| crystal | symmetry | theory | DOS within ~0.2 eV of E_F [states/eV per atom] | avg. Fermi velocity v_F [10⁵ m/s] |
|---|---|---|---|---|
| TiPdNiAl | F-43m | r²SCAN | 0.811 | 3.295 |